Computed values

PBEsol gives the (010) surface of Rb2ZnAsH (space group P21/m) (8.4 Å film) a specific surface energy of 0.44 J m⁻².

MVS gives a nanosheet of MoSe3SnTe (space group #6) (2-layer-thick film) (remark: doubtful) an electron work function of 5.85 eV.

HSEsol predicts that the C4MoTi3 (11-20) surface (space group #166) (4.6 Å thick film) has an electronic density of states near the Fermi level (within about 0.2 eV) of 0.290 states/eV per atom.

r2SCAN gives Gd_{Lu} in fergusonite lutetium niobate (1-in-4 replacement) a total spin moment m_s of the cell of 7 μB and a largest on-site spin moment of 6.871 μB.

HSE06 predicts that the (100) surface of Rb2TiCl4Br2 (space group I4/mmm) (10.7 Å film) has a specific surface energy of 0.08 J m⁻².

revTPSS gives a neutral Mn vacancy in HfMnO4 (space group P2/c) (24-atom cell, from the pure elements) (remark: not the ground state; doubtful: it includes the strain energy of another functional's geometry) a defect formation enthalpy ΔH_f of 9.37 eV.

r2SCAN predicts that a neutral At-on-Te antisite in Rb2TeAt6 (space group I4/m) (36-atom cell) has a total spin moment m_s of the cell of 1 μB and a largest on-site spin moment of 0.277 μB.

r2SCAN predicts that BaO8SrW2 (space group #82) has a formation enthalpy of -2.87 eV/atom.

BEEF-vdW gives Al substituting for Sn in L12 Ni3Sn (space group Pm-3m) (1 in 8) a ΔE_sub of -0.78 eV.

mBEEF gives HgMg3SeTe3 (space group #160) a computed energy band gap of 1.70 eV.

HSE06 predicts that the Ba2Bi4Mg2Sc (001) surface (space group #12) (7.2 Å thick film) has a computed energy band gap of 0.00 eV.

HSE06 predicts that the Nb3O8Ta (001) surface (space group #71) (10.5 Å thick film) (remark: doubtful: it includes the strain energy of another functional's geometry) has a specific surface energy of 1.13 J m⁻².

r2SCAN predicts that the Ag8Ni (110) surface (space group #139) (18.0 Å thick film) has a specific surface energy of 0.99 J m⁻².

HSE06 gives Ge2Hf3 (space group #127) (remark: doubtful: it includes the strain energy of another functional's geometry) a formation enthalpy of -0.78 eV/atom.

PBEsol predicts that the OSc3 (11-20) surface (space group #182) (5.6 Å thick film) has an electron work function of 3.01 eV.

r2SCAN predicts that a neutral Mo vacancy in Ta2MoN3 (space group P-6m2) (24-atom cell) has an average outward breathing displacement of the defect's nearest neighbours of 0.050 Å and a largest displacement of a host atom of 0.101 Å.

DD-PBE0 gives V substituting for Ca in K2NiF4-type Ca2SiO4 (space group I4/mmm) (1 in 10) a computed largest energy gap near the Fermi level of 5.177 eV, a computed gap between the highest occupied and lowest unoccupied levels of 5.177 eV, a total spin moment m_s of the cell of 3 μB and a largest on-site spin moment of 2.686 μB.

r2SCAN0 gives Co_{Cr} in CrNaSe2 (space group #164) (1-in-9 replacement) a computed largest energy gap near the Fermi level of 1.925 eV, a computed gap between the highest occupied and lowest unoccupied levels of 1.925 eV, a total spin moment m_s of the cell of 24 μB and a largest on-site spin moment of 3.176 μB.

PBEsol gives NbO4Ti (space group #51) (remark: doubtful) an atomic volume of 17.9 Å³/atom.

GAM gives Ta4W (space group #87) an electronic density of states near the Fermi level (within about 0.2 eV) of 1.004 states/eV per atom.

r2SCAN gives Ag3Cu (space group #123) (remark: doubtful) an electronic density of states near the Fermi level (within about 0.4 eV) of 0.285 states/eV per atom.

HSE06 predicts that Vac_{Mn}⁰ in B2CoMn (space group #26) (vs. pure elements, 32 atoms/cell) (remark: doubtful: it includes the strain energy of another functional's geometry) has a defect formation enthalpy ΔH_f of 0.79 eV.

PBEsol gives Zr4CoRu3Si4 (space group P-1) (remark: doubtful: it relaxed to a cell whose proportions differ from the given one's by over 8%) a polycrystalline longitudinal elastic wave velocity v_l of 6.567 km s⁻¹, a polycrystalline transverse sound velocity of 3.589 km s⁻¹ and a θ_D from the mean sound velocity of 477.7 K.

PBEsol predicts that the Hf5N5Ti (100) surface (space group #12) (4.7 Å thick film) has an electron work function of 3.37 eV.

LDA predicts that nickel bismuthide (NiBi) (space group #63) has an electronic density of states near the Fermi level (within about 0.4 eV) of 0.681 states/eV per atom.

PBEsol predicts that Hf_{La} in lanthanum stannate (La2Sn2O7) (space group #227) (1-in-8 replacement) has a computed largest energy gap near the Fermi level of 2.653 eV and a computed gap between the highest occupied and lowest unoccupied levels of 0.000 eV. When undoped La2Sn2O7 (cubic, Fd-3m) is measured, the optical gap is 3.93 eV (hydrothermal powder, 13 nm crystallites, from absorption edge, UV-vis diffuse reflectance).

rVV10 gives Li2HfCl6 (space group R-3) an atomic volume of 22.3 Å³/atom.

HSE06 predicts that the (110) surface of ZrCd (space group P4/nmm) (6.5 Å film) (remark: doubtful: it includes the strain energy of another functional's geometry) has a specific surface energy of 1.46 J m⁻².

HSE06 predicts that C substituting for O (next to 3 Al and 1 Ti) in β-Al2TiO5 (space group Cmcm) (1 in 30) has a computed largest energy gap near the Fermi level of 2.868 eV, a computed gap between the highest occupied and lowest unoccupied levels of 2.868 eV, a total spin moment m_s of the cell of 2 μB and a largest on-site spin moment of 1.014 μB.

r2SCAN+SOC gives WMo3C2 (space group P2) an electronic density of states near the Fermi level (within about 0.4 eV) of 0.526 states/eV per atom.

MS-B86bl predicts that plutonium oxyfluoride (PuOF) (space group #129) has a largest on-site spin moment of 5.015 μB.

BEEF-vdW gives the AuIn8 (100) surface (space group #139) (19.6 Å thick film) (remark: doubtful: it includes the strain energy of another functional's geometry) a specific surface energy of 0.40 J m⁻².